* rhombohedral SnCdTl₂Br₆ (R3, no. 146): r2SCAN+rVV10 energy above hull 58 meV/atom, cohesive energy 2.75 eV/atom, density 5.54 g/cm³, formation energy with spin-orbit coupling -0.867 eV/atom